{"formula": "Rb₂SeS", "sg": "Cmcm", "xc": "r2SCAN+rVV10", "electron density-of-states effective mass [mₑ]": 0.71, "effective density of states in the conduction band at room temperature [cm^-3]": 1.5e+19, "energy separation to the next conduction band [eV]": 0.11, "hole effective mass [mₑ]": 1.2, "valence band DOS mass [mₑ]": 1.7, "Nv at room temperature [cm^-3]": 5.4e+19}
{"formula": "GaYO₃", "sg": "R-3c", "xc": "r²SCAN", "me* in the ab plane [mₑ]": 0.66, "conduction-band effective mass along c [mₑ]": 0.40}